DFT results

Task: estimate the rev-vdW-DF2 result for adsorbed HCl on Si-terminated NbSi2(10-12) carrying 13.7 pre-adsorbed O per nm² (1.53 nm² surface supercell) (remark: the surface itself rearranges; the layer rearranges into a lower form than its reference; an adsorbed state may be short-lived; only a state on top of the layer, and a chemisorbed one may have been missed; may include a further rebuilding of the surface).
Answer: net Bader charge on the adsorbate -0.01 e, work function change on adsorption 0.19 eV and highest harmonic wavenumber of the adsorbate 2712 cm-1

Task: estimate the r2SCAN with a full core hole result for an O atom (neighbours In at 2.13 Å (which has 5 O), In at 2.14 Å (6 O), In at 2.26 Å (5 O)) in In2O3 in the amorphous state (sample 5, generated by quenching, no defect introduced, smeared by 1 eV, energy axis anchored to the peak position measured for ZnO) (remark: such values missed their lab check; a learned potential made the glass).
Answer: onset of the O K-edge absorption (where the cross-section reaches 0.25 Mb) 530.94 eV, centroid of the O K-edge absorption (over 528 to 548 eV) 538.20 eV, peak energy of the O K-edge absorption (1st of 3 peaks) 532.9 eV, peak energy of the O K-edge absorption (2nd of 3 peaks) 538.5 eV and peak energy of the O K-edge absorption (3rd of 3 peaks) 545.7 eV

Q: What does HSE06 on r2SCAN geometries give for an O atom (bonded to 2 In and 1 Zn; 2.73 Å from the defect) at interstitial H (charge -1; as H on metal; nearest metals In at 1.9 Å, In at 2.5 Å, In at 2.5 Å, Zn at 2.5 Å and Ga at 2.7 Å) in amorphous multicomponent oxide with In, Ga and Zn cations in a mole ratio of 2:1:3 (remark: such values missed their lab check; a learned potential made the glass; usually not the lowest form at this charge)?
A: The quadrupole coupling C_Q of ¹⁷O is 4.95 MHz.

Task: estimate the DD-r2SCAN result for the P_Si–C_Si center in 4H-SiC (lowest-energy structure taken separately for each charge) (remark: not checked against measurements).
Answer: transition level above valence band (+1/-1) 3.08 eV, pressure coefficient of the transition level's height above the valence band (+1/-1) 17 meV/GPa and pressure coefficient of the transition level's depth below the conduction band (+1/-1) -14 meV/GPa